First-principles data

CH3 adsorbed on Ru/Si-terminated CsCl-type RuSi(110) precovered with 8.2 CH3 per nm², in-plane cell area 0.97 nm² by rev-vdW-DF2 (remark: the surface itself rearranges; the layer rearranges into a higher form than its reference, and a lower one may exist) -> smallest bond length between C of the adsorbate and Ru of the surface 2.20 Å, longest carbon-hydrogen bond length in the adsorbate 1.10 Å
HCHO adsorbed on the (0001) surface of ruthenium precovered with 1.3 dmpd per nm², 1.59 nm² cell, dmpd: 2,4-dimethylpentadienyl by rev-vdW-DF2 -> smallest bond length between C of the adsorbate and Ru of the surface 2.14 Å, smallest bond length between O of the adsorbate and Ru of the surface 2.15 Å, longest carbon-hydrogen bond length in the adsorbate 1.11 Å, C-O bond length of the adsorbed species 1.42 Å